Q: What does PBE+D3 give for the (101̄0) surface of wurtzite cadmium monosulfide (film 10.9 angstroms in thickness)?
A: The electron affinity is 4.53 eV.
Experimentally, CdS (P63mc) has an electron affinity of 4.5 eV (n-type).

Task: estimate the LDA result for Te substituting for S in Tl3SbS3 (R3m) (1 in 12) (remark: doubtful: it includes the strain energy of another functional's geometry).
Answer: substitution energy 0.72 eV

Q: What does r²SCAN give for ordered Al₁.₅In₀.₅O₃ (No. 146)?
A: The mean electron mass is 0.40 m_e.

Task: estimate the SevenNet-l3i5+D3(BJ) (machine-learned potential) result for a two-dimensional crystal of CuHFCl (No. 160) (3-layer-thick film).
Answer: cleavage energy 0.59 J/m2

Task: estimate the r²SCAN result for MgFeF4 (Cmmm).
Answer: shear modulus (Hill average) 36.82 GPa, Young's modulus (Hill average) 99.38 GPa and largest spin moment on one atom 3.443 μB

Task: estimate the revTPSS result for a neutral vacant S site (VS) in lautite (CuAsS) (24 atoms per supercell, pure elements as reference) (remark: doubtful: it includes the strain energy of another functional's geometry).
Answer: defect formation energy 1.82 eV

Task: estimate the r²SCAN result for Al substituting for Ga (site 1 of 3) in Lu2CoGa8 (P4/mmm) (12.5% Al).
Answer: density of states within about 0.4 eV of the Fermi level 0.311 states/eV per atom

Task: estimate the HSE06@PBE result for the (112̄0) surface of ordered Mg₀.₅Cd₀.₅Te (No. 160) (film 9.3 angstroms in thickness).
Answer: ionization energy 6.03 eV

Q: What does PBE give for Sr2PbMgNb2O9 (P-3m1)?
A: The bulk modulus is 135 GPa.

Task: estimate the LDA result for NbTiN₂ (No. 123).
Answer: density of states within about 0.4 eV of the Fermi level 0.445 states/eV per atom

Task: estimate the LDA result for Co₂Ni₃Si₁₀ (No. 71).
Answer: volume 12.5 Å³/atom

Task: estimate the r2SCAN+SOC result for the (10-10) surface of ZrS (P63/mmc) (8.7 Å film).
Answer: work function 3.39 eV